B2GP-PLYP-D3(BJ)//ωB97X-D3(BJ) gives the gas-phase ion-pair formation e⁻ + TiCpCl → TiCp⁺ + Cl⁻ + e⁻ (remark: not checked against measurements) a 0 K thermochemical threshold energy of 7.51 eV.